GaN was studied in r2SCAN with the gap of HSE06, with independent particles, where its film k at 193 nm equals 0.39 and its n_film(193 nm) equals 2.83. MnOs2Al3Ge2 [P4/mmm] was studied in r2SCAN, with independent particles, where its film k at 193 nm equals 2.61, its n_film(193 nm) equals 2.05 and its film thickness required to reach an optical density of 3 at 193 nm equals 40 nm. ZnFe2S3 [Cmc21, #36] was studied in r2SCAN with the gap of HSE06, with independent particles, where its film k at 193 nm equals 0.95 and its n_film(193 nm) equals 2.16. Ag2FeSnS4 [I-4] was studied in r2SCAN with the gap of HSE06, with independent particles, where its film k at 193 nm equals 1.23 and its n_film(193 nm) equals 2.52. LaIr3B2 [P6/mmm, #191] was studied in r2SCAN, with independent particles, where its film k at 193 nm equals 1.94, its n_film(193 nm) equals 2.15 and its film thickness required to reach an optical density of 3 at 193 nm equals 54 nm. Within r2SCAN, with independent particles, NaCl-type LaO is found to have a film k at 193 nm of 0.45, a n_film(193 nm) of 2.38 and a film thickness required to reach an optical density of 3 at 193 nm of 232 nm. Within r2SCAN+rVV10, with independent particles, Ru4GaGe3 [Im-3m, #229] is found to have a film k at 193 nm of 1.85, a n_film(193 nm) of 2.72 and a film thickness required to reach an optical density of 3 at 193 nm of 55 nm. chalcopyrite AgInS2 [I-42d] was studied in r2SCAN+rVV10 with the gap of HSE06, with independent particles, where its film k at 193 nm equals 1.31 and its n_film(193 nm) equals 2.52.